Calculations on a Vac_Y (q = 0) center in Ni6SnY12 in Im-3, cubic (38-atom cell) with vdW-DF2 yield a near-Fermi-level density of states (DOS, window half-width ≈ 0.4 eV) of 0.859 states/eV per atom.
With r2SCAN, we obtain for AgAu3Sc2 in P4mm, tetragonal a lattice parameter a of 3.544 Å, a unit-cell parameter c of 8.776 Å, a crystal density of 11.88 g/cm^3, a nearest-neighbor distance averaged over all atoms of 2.859 Å and a minimum interatomic distance of 2.834 Å.